DFT results

According to DFT (r2SCAN), GeSn2N4 [No. 6] has an electron band mass of 0.16 m_e.
At the PBE+D3(BJ) level, In6Ga2Se5S3 [P3m1] (-3% uniaxial strain along [1-100]) shows an electron band mass of 0.11 m_e.
According to DFT (PBE), rhombohedral Al4C3 [R-3m] (+1.6% biaxial strain in the (0001) plane) (remark: doubtful) has an electron band mass of 0.33 m_e.
At the DFT (PBE) level, KAlMo2O8 [No. 164] (-2.4% (0001) biaxial strain) (remark: doubtful) shows an electron band mass of 3.31 m_e.